cubic Fe4GeSi3 [Im-3m, no. 229] by rMS-RPBEl => formation energy -0.35 eV per atom
monoclinic GeSi3W2 [P2_1/m, no. 11] by PET-OMAD-S (machine-learned potential) (remark: without LO-TO splitting) => highest zone-center phonon 405 cm⁻¹
trigonal Au7CuPd [P312, no. 149] by PET-OMAD-S (machine-learned potential) => volume 16.1 Å³ per atom
trigonal CV2 [P-3m1, no. 164], Bi-on-vanadium substitution, 16.7% Bi substitution by PBEsol+DMFT => largest lasting moment of a d shell in the paramagnet 0.143 μB, largest instantaneous moment of a d shell 1.792 μB
monoclinic Te4Ti2Zr [C2/m, no. 12] by r2SCAN meta-GGA => density of states within about 0.2 eV of the Fermi level 0.714 states/eV per atom
monoclinic C4Sc2Zr3 [C2/m, no. 12], (110) facet, 12.5 Å slab by vdW-DF2 => density of states within about 0.2 eV of the Fermi level 0.454 states/eV per atom
tetragonal Cd2Hg [I4/mmm, no. 139], (001) facet, 17.3 Å slab by r2SCAN meta-GGA => calculated band gap 0.00 eV
cubic Laves phase Cr2Nb, Cd-on-Cr substitution, substituted fraction x = 1/16 by HSE06 hybrid DFT => substitution energy 0.87 eV
trigonal AuCoIn [P3m1, no. 156], (11-20) facet, 4.4 Å slab by PBEsol+SOC => magnetic moment 0.52 μB per atom
hexagonal Al3NZr5 [P6_3/mcm, no. 193], Ga-on-Al substitution, substituted fraction x = 1/12 by GGA-PBEsol => substitution energy -0.50 eV
orthorhombic Co5MoPtTa [Amm2, no. 38] by EAM (force field) (remark: doubtful: it relaxed to a cell whose proportions differ from the given one's by over 8%) => bulk modulus 170 GPa
tetragonal AgCu3P4Sr2 [P-4m2, no. 115] by DFT-LDA => density of states within about 0.4 eV of the Fermi level 0.349 states/eV per atom
monoclinic PbSn5Te6 [C2/m, no. 12] by r2SCAN meta-GGA (remark: doubtful: the k-mesh, or the interpolation on it, may be too coarse) => lattice constant a 7.844 Å, lattice constant b 13.57 Å, lattice constant c 7.892 Å
orthorhombic CrRh5 [Cmmm, no. 65], (010) facet, 16.8 Å slab by r2SCAN meta-GGA => density of states within about 0.2 eV of the Fermi level 1.101 states/eV per atom, spin polarisation near the Fermi level 24.62 %, largest spin moment on one atom 2.694 μB
tetragonal MgSc2Si2 [P4/mbm, no. 127] by PET-OMat-S (machine-learned potential) => shear modulus (Hill average) 56.69 GPa, Young's modulus (Hill average) 139.7 GPa, elastic constant C11 152.1 GPa, elastic constant C12 39.28 GPa, elastic constant C13 71.78 GPa, elastic constant C33 113.0 GPa
CaTi2Ir3 [P4/mmm], (101) surface, 8.7 Å film by HSE06 hybrid DFT => density of states within about 0.2 eV of the Fermi level 0.361 states/eV per atom
rhombohedral CoIrLa6 [R-3, no. 148] by HSE06 hybrid DFT => density of states within about 0.4 eV of the Fermi level 0.862 states/eV per atom
PtPd3 [P-6m2], Ir substituting for Pt, 1 in 9 by HSE12s => density of states within about 0.4 eV of the Fermi level 1.248 states/eV per atom
monoclinic HfSSe [C2/m, no. 12], two-dimensional (2D) nanosheet, 2 monolayers by HSE06+D3(BJ) => ionization energy 6.39 eV
GeSi4C2 [Cm], As substituting for Si (site 5 of 8), 1 in 24 by r2SCAN meta-GGA => density of states within about 0.4 eV of the Fermi level 0.171 states/eV per atom
PtS4Se2Sn2, two-dimensional (2D) nanosheet by HSE12 (remark: doubtful) => ionization energy 6.78 eV
tetragonal AgCa5Pd4 [P4/mmm, no. 123], (110) facet, 5.0 Å slab by DFT-LDA => calculated band gap 0.00 eV
FrCdP [P4/nmm], (100) surface, 20.2 Å film by HSE06 hybrid DFT => ionization energy 3.17 eV
Na4MgSi2Se6 [C2], neutral Se-on-Na antisite (site 1 of 4), 26-atom cell by DD-r2SCANH => calculated gap between filled and empty levels 1.516 eV, net spin moment of the cell 1 μB, largest spin moment on one atom 0.425 μB